Computed values

With r²SCAN molecular dynamics, we obtain for the recoil ejection of Ge(SH) from the surface of Ge(100)-(2×1), with one SH and one H on each dimer, and every SH on the same side of the row (kick along the outward normal to the group Ge(SH) as a whole, which has 3 Ge-Ge bonds to the surface and whose Ge lies 2.38 Å below the highest atom, 1.28 nm² cell at 0 K, one trajectory after a recoil of 6.926 eV) a change in Ge(SH) height from 0 to 173.52 fs of 3.52 angstrom and a change in Ge(SH) height from 0 to 219.72 fs of 4.01 angstrom.